DFT results

Within HSE06+D3, Bi₂ZnFeTe₅ in P3̄m1 (remark: the magnetic order is undecided) is found to have a largest atomic moment of 3.54 μB and a magnetisation of 0.18 T.
Within r2SCAN+U, ScMoO2 in C2/c is found to have a largest atomic moment of 2.13 μB, a magnetisation of 0.00 T and a lead of parallel spins over the best other order of -567 meV per magnetic atom.
Within r2SCAN, BaCoTe3 in Pbcm is found to have a largest atomic moment of 2.17 μB, a magnetisation of 0.00 T and a lead of parallel spins over the best other order of -64 meV per magnetic atom.
Within r2SCAN+rVV10, RuWO₅ in P2₁/c is found to have a largest atomic moment of 0.57 μB, a magnetisation of 0.00 T and a lead of parallel spins over the best other order of -28.2 meV per magnetic atom.
Within r2SCAN, TiCr₂In in Fm3̄m is found to have a largest atomic moment of 3.52 μB, a magnetisation of 0.17 T, a size of the spin polarisation at Fermi level of 100 % and a lead of parallel spins over the best other order of -197 meV per magnetic atom.
Co2HfSnO6 in Ibca was studied in r2SCAN+U+rVV10, where its largest atomic moment equals 2.59 μB, its magnetisation equals 0.00 T and its lead of parallel spins over the best other order equals -12 meV per magnetic atom.
CrRuSbO₇ in P2/c was studied in r2SCAN+U+rVV10 (remark: the magnetic order is undecided), where its largest atomic moment equals 2.01 μB, its magnetisation equals 0.22 T, its size of the spin polarisation at Fermi level equals 79 % and its lead of parallel spins over the best other order equals -46 meV per magnetic atom.
Mn₂FeRu in P4/mmm was studied in r2SCAN, where its largest atomic moment equals 3.63 μB, its magnetisation equals 0.72 T, its size of the spin polarisation at Fermi level equals 47 % and its lead of parallel spins over the best other order equals -215 meV per magnetic atom.
Within r2SCAN+U, NiSi₂O₅ in P1 is found to have a largest atomic moment of 1.67 μB, a magnetisation of 0.00 T and a lead of parallel spins over the best other order of -55 meV per magnetic atom.
Mn₅PtAs₂ in P4/nmm was studied in r2SCAN+rVV10, where its largest atomic moment equals 4.00 μB, its magnetisation equals 0.07 T, its size of the spin polarisation at Fermi level equals 5 % and its lead of parallel spins over the best other order equals -169 meV per magnetic atom.
ScMnB₄ in Pbam was studied in r2SCAN, where its largest atomic moment equals 1.77 μB, its magnetisation equals 0.00 T, its size of the spin polarisation at Fermi level equals 0.00 % and its lead of parallel spins over the best other order equals -12 meV per magnetic atom.
FeBrCl₂ in C2/c was studied in r2SCAN+U+rVV10, where its largest atomic moment equals 3.91 μB and its magnetisation equals 0.00 T.
Cu₅MnO₄ in P1̄ was studied in r2SCAN+U, where its largest atomic moment equals 3.39 μB, its magnetisation equals 0.00 T and its lead of parallel spins over the best other order equals -27 meV per magnetic atom.
NaLi₂TlCd₄Co₂S₈ in P3̄m1 was studied in r2SCAN, where its largest atomic moment equals 2.39 μB, its magnetisation equals 0.00 T and its lead of parallel spins over the best other order equals -54 meV per magnetic atom.
Within r2SCAN+U, AgMnVSe₄ in Imma is found to have a largest atomic moment of 4.03 μB, a magnetisation of 0.37 T, a size of the spin polarisation at Fermi level of 75 % and a lead of parallel spins over the best other order of 52 meV per magnetic atom.
RbNaLiMn₃P₃ in P4mm was studied in r2SCAN+rVV10, where its largest atomic moment equals 3.82 μB, its magnetisation equals 0.00 T and its lead of parallel spins over the best other order equals -519 meV per magnetic atom.
Within r2SCAN, Mg₃Mn₂N₄ in C2/c is found to have a largest atomic moment of 3.09 μB, a magnetisation of 0.00 T and a lead of parallel spins over the best other order of -223 meV per magnetic atom.
Within r2SCAN, La2AlCr2N5 in P-1 (remark: the magnetic order is undecided) is found to have a largest atomic moment of 2.44 μB, a magnetisation of 0.16 T, a size of the spin polarisation at Fermi level of 16 % and a lead of parallel spins over the best other order of -34 meV per magnetic atom.
MnFeAl₂Rh₄O₁₂ in P6̄m2 was studied in r2SCAN+U, where its largest atomic moment equals 3.67 μB, its magnetisation equals 0.00 T and its lead of parallel spins over the best other order equals -189.2 meV per magnetic atom.
Within r2SCAN, FeGa₂Sn in Pnma is found to have a largest atomic moment of 2.03 μB, a magnetisation of 0.29 T, a size of the spin polarisation at Fermi level of 34 % and a lead of parallel spins over the best other order of 5 meV per magnetic atom.
NaFe2Al2H12 in P-4m2 was studied in r2SCAN, where its largest atomic moment equals 1.22 μB, its magnetisation equals 0.23 T and its size of the spin polarisation at Fermi level equals 100 %.
MgSn₂VO₆ in R3 was studied in r2SCAN+U, where its largest atomic moment equals 2.25 μB, its magnetisation equals 0.00 T and its lead of parallel spins over the best other order equals -2 meV per magnetic atom.
FeCoIr₂ in I4̄m2 was studied in r2SCAN (remark: the magnetic order is undecided), where its largest atomic moment equals 3.02 μB, its magnetisation equals 1.07 T, its size of the spin polarisation at Fermi level equals 24 % and its lead of parallel spins over the best other order equals 6 meV per magnetic atom.
Within r2SCAN, Mn₈Si in P1 is found to have a largest atomic moment of 3.42 μB, a magnetisation of 0.00 T and a size of the spin polarisation at Fermi level of 0.00 %.
Within r2SCAN, Li4IrO4 in C2/m is found to have a largest atomic moment of 1.21 μB, a magnetisation of 0.00 T and a lead of parallel spins over the best other order of -20 meV per magnetic atom.
Within r2SCAN, CrRhSn₂ in P4/mmm is found to have a largest atomic moment of 3.75 μB, a magnetisation of 0.00 T, a size of the spin polarisation at Fermi level of 0.00 % and a lead of parallel spins over the best other order of -73 meV per magnetic atom.
La₂NiInO₆ in P1̄ was studied in r2SCAN+U (remark: the magnetic order is undecided), where its largest atomic moment equals 1.21 μB, its magnetisation equals 0.09 T and its lead of parallel spins over the best other order equals 0.0 meV per magnetic atom.
Within r2SCAN, SrW₃ in P3̄m1 (remark: the magnetic order is undecided) is found to have a largest atomic moment of 0.07 μB and a size of the spin polarisation at Fermi level of 18 %.
Cu₃CdTc₄O₁₂ in Im3̄ was studied in r2SCAN+U (remark: the magnetic order is undecided), where its largest atomic moment equals 1.50 μB and its magnetisation equals 0.00 T.
AgGeAsO₆ in P312 was studied in r2SCAN, where its largest atomic moment equals 0.69 μB, its magnetisation equals 0.00 T and its lead of parallel spins over the best other order equals -98 meV per magnetic atom.
FeSnSe₂O₆ in P2₁/c was studied in r2SCAN+U+rVV10, where its largest atomic moment equals 3.40 μB, its magnetisation equals 0.00 T and its lead of parallel spins over the best other order equals -16 meV per magnetic atom.
Within r2SCAN+rVV10, FeCN3H6Se2 in P-1 is found to have a largest atomic moment of 3.35 μB, a magnetisation of 0.00 T and a lead of parallel spins over the best other order of -546 meV per magnetic atom.